At the r2SCAN+rVV10 level, C5H9Cl4FeN2 [P21, no. 4] shows a distance to the next valence band of its spin of 0.01 eV.